Calculated properties

zinc-blende GaAs (F-43m), interstitial H, charge +1
functional: HSE06
remark: from a small supercell, whose images affect the defect strongly
d(H–As) to the closest As atom: 1.53 angstrom
d(H–Ga) to the closest Ga atom: 1.87 angstrom
hydrogen–gallium separation for the 2nd through 4th closest neighboring gallium atoms: 3.15 angstrom
hydrogen–arsenic separation for the 2nd through 4th closest neighboring arsenic atoms: 3.23 angstrom